r2SCAN run on amorphous InGaZnO4 of low density (4.75 g/cm³), In atom (neighbours O at 2.07, 2.10, 2.14, 2.22 and 2.24 Å; nearest metal Zn at 3.17 Å; 4.54 Å from the defect) at an O vacancy (charge +1; the missing O was bonded to 2 In and 1 Ga; nearest metals Ga at 1.8 Å, In at 2.3 Å, In at 2.6 Å, Zn at 2.7 Å and Ga at 3.1 Å) (remark: a learned potential made the glass; this form is never the stable one in HSE06) finished: l = 0 component of the spin population in the atom's PAW augmentation sphere = 0.003 electrons, p-orbital spin population in the atom's PAW sphere = 0.001 electrons, nd↑ − nd↓ in the atom's PAW sphere = 0.000 electrons
r2SCAN run on a-InGaZnO (In:Ga:Zn = 3:1:1), O atom (neighbours Ga at 1.84 Å (which has 3 O), In at 2.13 Å (5 O), In at 2.41 Å (6 O); 3.22 Å from the defect) at an O vacancy (charge +1; the missing O was bonded to 2 In, 1 Ga and 1 Zn; nearest metals Ga at 1.9 Å, In at 2.4 Å, In at 2.5 Å, Zn at 2.5 Å and In at 3.6 Å) (remark: a learned potential made the glass; it may ionize in a larger cell; this form is never the stable one in HSE06) finished: l = 0 component of the spin population in the atom's PAW augmentation sphere = 0.006 electrons, p-orbital spin population in the atom's PAW sphere = 0.023 electrons
r2SCAN run on a-GaZnO (Ga:Zn = 1:5), Ga atom (neighbours O at 1.82, 1.84, 1.88 and 1.93 Å; nearest metal Zn at 3.03 Å; 4.77 Å from the defect) at an O vacancy (charge +1; the missing O was bonded to 2 Ga and 1 Zn; nearest metals Ga at 1.8 Å, Ga at 2.0 Å, Zn at 2.6 Å, Zn at 3.0 Å and Zn at 3.4 Å) (remark: a learned potential made the glass; this form is never the stable one in HSE06) finished: l = 0 component of the spin population in the atom's PAW augmentation sphere = 0.003 electrons, p-orbital spin population in the atom's PAW sphere = 0.004 electrons, nd↑ − nd↓ in the atom's PAW sphere = 0.001 electrons
HSE06 on r²SCAN geometries run on a-InGaO (In:Ga = 1:1), In atom (neighbours O at 2.08, 2.10, 2.20, 2.21, 2.24 and 2.35 Å; nearest metal In at 3.15 Å; 4.95 Å from the defect) at an O vacancy (charge +1; the missing O was bonded to 3 Ga; nearest metals Ga at 1.9 Å, Ga at 2.2 Å, Ga at 2.2 Å, Ga at 3.3 Å and In at 3.3 Å) (remark: a learned potential made the glass; it may ionize in a larger cell; this form is never the stable one in HSE06) finished: l = 0 component of the spin population in the atom's PAW augmentation sphere = 0.005 electrons, p-orbital spin population in the atom's PAW sphere = 0.003 electrons, nd↑ − nd↓ in the atom's PAW sphere = 0.001 electrons
HSE06 on r²SCAN geometries run on a-InGaZnO (In:Ga:Zn = 1:1:2), Zn atom (neighbours O at 1.87, 1.91 and 1.97 Å; nearest metal Ga at 3.05 Å; 2.57 Å from the defect) at an O vacancy (charge +1; the missing O was bonded to 2 Ga and 1 Zn; nearest metals Ga at 1.9 Å, Zn at 2.6 Å, Ga at 2.9 Å, Zn at 3.1 Å and Zn at 3.2 Å) (remark: a learned potential made the glass; this form is never the stable one in HSE06) finished: l = 0 component of the spin population in the atom's PAW augmentation sphere = 0.004 electrons, p-orbital spin population in the atom's PAW sphere = 0.008 electrons, nd↑ − nd↓ in the atom's PAW sphere = 0.006 electrons
LAK on r²SCAN geometries run on amorphous In-Ga-Zn oxide (In:Ga:Zn = 4:2:3), Zn atom (neighbours O at 1.90, 1.91, 2.07 and 2.42 Å; nearest metal Zn at 2.85 Å; 2.22 Å from the defect) at an O vacancy (charge +1; the missing O was bonded to 1 In, 1 Ga and 2 Zn; nearest metals Ga at 1.9 Å, Zn at 2.2 Å, Zn at 2.2 Å, In at 2.9 Å and Ga at 3.2 Å) (remark: a learned potential made the glass; this form is never the stable one in HSE06) finished: l = 0 component of the spin population in the atom's PAW augmentation sphere = 0.008 electrons, p-orbital spin population in the atom's PAW sphere = 0.018 electrons, nd↑ − nd↓ in the atom's PAW sphere = 0.011 electrons
LAK on r²SCAN geometries run on a-GaZnO (Ga:Zn = 1:1), Ga atom (neighbours O at 1.86, 1.92 and 1.93 Å; nearest metal Zn at 2.87 Å; 1.84 Å from the defect) with the most spin in its sphere at an O vacancy holding one H (charge 0; as H on metal; the missing O was bonded to 2 Ga and 2 Zn; nearest metals Ga at 1.8 Å, Ga at 1.8 Å, Zn at 2.3 Å, Zn at 2.3 Å and Zn at 3.5 Å) (remark: a learned potential made the glass; this form is never the stable one in HSE06) finished: l = 0 component of the spin population in the atom's PAW augmentation sphere = 0.154 electrons, p-orbital spin population in the atom's PAW sphere = 0.099 electrons, nd↑ − nd↓ in the atom's PAW sphere = 0.007 electrons
LAK on r²SCAN geometries run on a-InZnO (In:Zn = 1:2), In atom (neighbours O at 2.08, 2.14, 2.15, 2.15 and 2.27 Å; nearest metal Zn at 3.05 Å; 4.98 Å from the defect) at an O vacancy (charge +1; the missing O was bonded to 1 In and 2 Zn; nearest metals Zn at 1.9 Å, In at 2.0 Å, Zn at 2.9 Å, Zn at 3.3 Å and Zn at 3.4 Å) (remark: a learned potential made the glass; it may ionize in a larger cell; this form is never the stable one in HSE06) finished: l = 0 component of the spin population in the atom's PAW augmentation sphere = 0.002 electrons, p-orbital spin population in the atom's PAW sphere = 0.001 electrons, nd↑ − nd↓ in the atom's PAW sphere = 0.000 electrons
r2SCAN run on a-InGaZnO (In:Ga:Zn = 5:1:6), O atom (neighbours Zn at 1.95 Å (which has 4 O), Zn at 2.06 Å (4 O), In at 2.14 Å (4 O), In at 2.24 Å (6 O); 2.94 Å from the defect) at an O vacancy (charge +1; the missing O was bonded to 2 In and 1 Ga; nearest metals Ga at 1.6 Å, In at 2.0 Å, Zn at 3.2 Å, Zn at 3.3 Å and In at 3.3 Å) (remark: a learned potential made the glass; this form is never the stable one in HSE06) finished: l = 0 component of the spin population in the atom's PAW augmentation sphere = 0.003 electrons, p-orbital spin population in the atom's PAW sphere = 0.058 electrons
LAK on r²SCAN geometries run on amorphous Ga-Zn oxide (Ga:Zn = 1:2), Ga atom (neighbours O at 1.89, 1.93 and 2.00 Å; nearest metal Zn at 3.09 Å; 2.67 Å from the defect) with the most spin in its sphere at an O vacancy holding one H (charge 0; as H on metal; the missing O was bonded to 1 Ga and 3 Zn; nearest metals Zn at 1.7 Å, Zn at 1.9 Å, Zn at 2.3 Å, Ga at 2.7 Å and Zn at 3.3 Å) (remark: a learned potential made the glass; this form is never the stable one in HSE06) finished: l = 0 component of the spin population in the atom's PAW augmentation sphere = 0.117 electrons, p-orbital spin population in the atom's PAW sphere = 0.058 electrons, nd↑ − nd↓ in the atom's PAW sphere = 0.010 electrons
HSE06 on r²SCAN geometries run on amorphous In-Ga-Zn oxide (In:Ga:Zn = 1:3:2), Ga atom (neighbours O at 1.85, 1.88, 1.90, 2.00 and 2.25 Å; nearest metal Zn at 2.88 Å; 3.88 Å from the defect) at an O vacancy (charge +1; the missing O was bonded to 3 Ga; nearest metals Ga at 1.7 Å, Ga at 1.9 Å, Ga at 2.2 Å, Ga at 3.4 Å and Ga at 3.5 Å) (remark: a learned potential made the glass; this form is never the stable one in HSE06) finished: l = 0 component of the spin population in the atom's PAW augmentation sphere = 0.001 electrons, p-orbital spin population in the atom's PAW sphere = 0.001 electrons, nd↑ − nd↓ in the atom's PAW sphere = 0.000 electrons
r2SCAN run on a-InZnO (In:Zn = 1:3), O atom (neighbours Zn at 1.98 Å (which has 3 O), Zn at 1.99 Å (5 O), Zn at 2.00 Å (5 O), Zn at 2.01 Å (4 O); 2.72 Å from the defect) at an O vacancy holding two H (charge +1; as two H on metals; the missing O was bonded to 1 In and 3 Zn; nearest metals Zn at 1.9 Å, Zn at 2.1 Å, Zn at 2.2 Å, In at 2.4 Å and Zn at 3.0 Å) (remark: a learned potential made the glass; the structure isn't a minimum in HSE06; this form is never the stable one in HSE06) finished: l = 0 component of the spin population in the atom's PAW augmentation sphere = 0.001 electrons, p-orbital spin population in the atom's PAW sphere = 0.061 electrons
r2SCAN run on a-InGaZnO (In:Ga:Zn = 3:1:2), Zn atom (neighbours O at 1.94, 2.10, 2.10, 2.11 and 2.19 Å; H at 1.89 Å; nearest metal Zn at 2.84 Å; 1.89 Å from the defect) at interstitial H (charge 0; as H on metal; nearest metals Zn at 1.7 Å, Zn at 1.9 Å, Zn at 2.7 Å, In at 3.0 Å and Zn at 3.1 Å) (remark: a learned potential made the glass; the structure isn't a minimum in HSE06; this form is never the stable one in HSE06) finished: l = 0 component of the spin population in the atom's PAW augmentation sphere = -0.004 electrons, p-orbital spin population in the atom's PAW sphere = 0.001 electrons, nd↑ − nd↓ in the atom's PAW sphere = 0.033 electrons
LAK on r²SCAN geometries run on a-GaZnO (Ga:Zn = 5:1), O atom (neighbours Ga at 1.87 Å (which has 4 O), Ga at 1.87 Å (4 O), Ga at 1.89 Å (4 O); 2.83 Å from the defect) at an O vacancy holding one H (charge 0; as H on metal; the missing O was bonded to 3 Ga; nearest metals Ga at 1.7 Å, Ga at 1.8 Å, Ga at 2.0 Å, Ga at 3.2 Å and Ga at 3.5 Å) (remark: a learned potential made the glass; this form is never the stable one in HSE06) finished: l = 0 component of the spin population in the atom's PAW augmentation sphere = 0.008 electrons, p-orbital spin population in the atom's PAW sphere = 0.039 electrons
r2SCAN run on a-InGaZnO (In:Ga:Zn = 1:3:6), O atom (neighbours Ga at 1.81 Å (which has 3 O), Ga at 1.83 Å (3 O), Zn at 2.04 Å (4 O); 2.63 Å from the defect) at an O vacancy holding one H (charge 0; as H on metal; the missing O was bonded to 1 Ga and 3 Zn; nearest metals Ga at 1.8 Å, Zn at 1.9 Å, Zn at 2.2 Å, Zn at 2.7 Å and Zn at 3.3 Å) (remark: a learned potential made the glass; this form is never the stable one in HSE06) finished: l = 0 component of the spin population in the atom's PAW augmentation sphere = 0.004 electrons, p-orbital spin population in the atom's PAW sphere = 0.056 electrons
LAK on r²SCAN geometries run on a-InGaZnO (In:Ga:Zn = 3:2:1), O atom (neighbours Ga at 1.90 Å (which has 4 O), In at 2.14 Å (5 O), In at 2.19 Å (6 O); 3.43 Å from the defect) at an O vacancy (charge +1; the missing O was bonded to 1 In, 1 Ga and 2 Zn; nearest metals Ga at 1.9 Å, Zn at 2.2 Å, Zn at 2.2 Å, In at 2.4 Å and In at 3.5 Å) (remark: a learned potential made the glass; it may ionize in a larger cell; this form is never the stable one in HSE06) finished: l = 0 component of the spin population in the atom's PAW augmentation sphere = 0.008 electrons, p-orbital spin population in the atom's PAW sphere = 0.076 electrons
LAK on r²SCAN geometries run on a-InGaZnO (In:Ga:Zn = 2:3:1), O atom (neighbours Ga at 1.87 Å (which has 4 O), Zn at 1.93 Å (4 O), Zn at 1.95 Å (4 O), In at 2.41 Å (5 O); 2.82 Å from the defect) at an O vacancy (charge +1; the missing O was bonded to 2 In, 1 Ga and 1 Zn; nearest metals In at 1.9 Å, Zn at 2.2 Å, In at 2.4 Å, Ga at 2.6 Å and Ga at 3.7 Å) (remark: a learned potential made the glass; it may ionize in a larger cell; this form is never the stable one in HSE06) finished: l = 0 component of the spin population in the atom's PAW augmentation sphere = 0.012 electrons, p-orbital spin population in the atom's PAW sphere = 0.055 electrons
HSE06 on r²SCAN geometries run on amorphous Ga2O3 (a-Ga2O3), O atom (neighbours Ga at 1.80 Å (which has 4 O), Ga at 1.81 Å (5 O), Ga at 1.93 Å (5 O); H at 2.21 Å; 2.21 Å from the defect) at interstitial H (charge 0; as H on metal; nearest metals Ga at 1.8 Å, Ga at 2.2 Å, Ga at 2.6 Å, Ga at 2.8 Å and Ga at 3.4 Å) (remark: a learned potential made the glass; this form is never the stable one in HSE06) finished: l = 0 component of the spin population in the atom's PAW augmentation sphere = 0.003 electrons, p-orbital spin population in the atom's PAW sphere = 0.037 electrons
r2SCAN run on a-InGaO (In:Ga = 2:1), In atom (neighbours O at 2.12, 2.18, 2.26, 2.27, 2.31 and 2.37 Å; nearest metal In at 3.26 Å; 5.87 Å from the defect) at an O vacancy holding one H (charge 0; as H on metal; the missing O was bonded to 2 In and 1 Ga; nearest metals Ga at 1.9 Å, In at 2.2 Å, In at 2.3 Å, In at 3.4 Å and In at 3.5 Å) (remark: a learned potential made the glass; this form is never the stable one in HSE06) finished: l = 0 component of the spin population in the atom's PAW augmentation sphere = 0.002 electrons, p-orbital spin population in the atom's PAW sphere = 0.001 electrons, nd↑ − nd↓ in the atom's PAW sphere = 0.000 electrons
r2SCAN run on amorphous In-Ga-Zn oxide (In:Ga:Zn = 2:1:2), O atom (neighbours Ga at 1.85 Å (which has 3 O), In at 2.09 Å (4 O), In at 2.10 Å (6 O); 2.98 Å from the defect) at an O vacancy (charge +1; the missing O was bonded to 1 In, 1 Ga and 1 Zn; nearest metals Ga at 1.9 Å, Zn at 2.1 Å, Zn at 2.6 Å, In at 3.0 Å and Ga at 3.7 Å) (remark: a learned potential made the glass; this form is never the stable one in HSE06) finished: l = 0 component of the spin population in the atom's PAW augmentation sphere = 0.007 electrons, p-orbital spin population in the atom's PAW sphere = 0.056 electrons
HSE06 on r²SCAN geometries run on a-InZnO (In:Zn = 2:1), In atom (neighbours O at 2.12, 2.14, 2.14, 2.14 and 2.18 Å; nearest metal Zn at 3.18 Å; 4.81 Å from the defect) at an O vacancy holding one H (charge 0; as H on metal; the missing O was bonded to 2 In and 1 Zn; nearest metals In at 2.0 Å, In at 2.0 Å, Zn at 3.0 Å, Zn at 3.3 Å and In at 3.7 Å) (remark: a learned potential made the glass; it may ionize in a larger cell; this form is never the stable one in HSE06) finished: l = 0 component of the spin population in the atom's PAW augmentation sphere = 0.002 electrons, p-orbital spin population in the atom's PAW sphere = 0.000 electrons, nd↑ − nd↓ in the atom's PAW sphere = 0.000 electrons
HSE06 on r²SCAN geometries run on a-InGaO (In:Ga = 1:2), In atom (neighbours O at 2.04, 2.13, 2.14, 2.23 and 2.23 Å; nearest metal Ga at 2.95 Å; 4.39 Å from the defect) at an O vacancy (charge +1; the missing O was bonded to 1 In and 2 Ga; nearest metals Ga at 1.8 Å, Ga at 1.9 Å, In at 2.0 Å, Ga at 3.0 Å and Ga at 3.3 Å) (remark: a learned potential made the glass; this form is never the stable one in HSE06) finished: l = 0 component of the spin population in the atom's PAW augmentation sphere = 0.005 electrons, p-orbital spin population in the atom's PAW sphere = 0.002 electrons, nd↑ − nd↓ in the atom's PAW sphere = 0.000 electrons
r2SCAN run on amorphous In-Ga-Zn oxide (In:Ga:Zn = 1:1:4), In atom (neighbours O at 2.11, 2.18, 2.18, 2.23, 2.25 and 2.35 Å; nearest metal Zn at 3.03 Å; 4.49 Å from the defect) at an O vacancy (charge +1; the missing O was bonded to 4 Zn; nearest metals Zn at 1.8 Å, Zn at 1.9 Å, Zn at 2.0 Å, Zn at 2.3 Å and Ga at 3.5 Å) (remark: a learned potential made the glass; this form is never the stable one in HSE06) finished: l = 0 component of the spin population in the atom's PAW augmentation sphere = 0.001 electrons, p-orbital spin population in the atom's PAW sphere = 0.000 electrons, nd↑ − nd↓ in the atom's PAW sphere = 0.000 electrons
HSE06 on r²SCAN geometries run on a-GaZnO (Ga:Zn = 2:1), O atom (neighbours Ga at 1.82 Å (which has 4 O), Ga at 1.89 Å (3 O), Zn at 1.99 Å (4 O); 2.87 Å from the defect) at an O vacancy holding one H (charge 0; as H on metal; the missing O was bonded to 2 Ga and 1 Zn; nearest metals Ga at 1.8 Å, Ga at 2.1 Å, Zn at 2.4 Å, Ga at 3.6 Å and Ga at 3.6 Å) (remark: a learned potential made the glass; it may ionize in a larger cell; this form is never the stable one in HSE06) finished: l = 0 component of the spin population in the atom's PAW augmentation sphere = 0.014 electrons, p-orbital spin population in the atom's PAW sphere = 0.035 electrons